DFT results

AlY₂ (Pnma, no. 62), (001) slab, 9.4-Å-thick slab / DFT (r2SCAN) / work function Φ 3.46 eV
Cu₄AgNi (P3̄m1, no. 164), (101̄0) slab, 6.7-Å-thick slab / hybrid DFT (HSE06) / work function Φ 4.32 eV